| compound | symmetry | functional | remark | energy of formation [eV per atom] |
|---|---|---|---|---|
| orthorhombic Sn$_{2}$Cd$_{3}$Ag$_{3}$ | #25 | PET-OMat-S (machine-learned potential) | - | 0.0 |
| MgCd2HgSe4 | Cm | WC | doubtful: it includes the strain energy of another functional's geometry | -0.6 |
| trigonal Al$_{3}$Ga$_{3}$P$_{2}$As$_{4}$ | #156 | PBE | doubtful: it includes the strain energy of another functional's geometry | -0.4 |
| GeSiO4 | P2 | r2SCAN+D3(BJ)-ATM | doubtful: it includes the strain energy of another functional's geometry | -2.4 |